First-principles data

HfSiSe (space group P4/nmm), -1% (100) biaxial strain by PBEsol (remark: without LO-TO splitting) => highest-frequency Γ mode without LO–TO splitting 341 cm^-1